First-principles data

AlRuCo3Ti3 in No. 20; DFT-PBEsol; ΔE_mix vs. I4/mmm Ti3Ru4Al and I4/mmm Ti3Co4Al: 8.843 meV atom⁻¹; VRH Poisson's ratio: 0.315; polycrystalline longitudinal elastic wave velocity vl: 6.318 km/s; transverse elastic wave velocity in the polycrystal: 3.286 km/s; Debye temperature from elastic constants: 467.9 K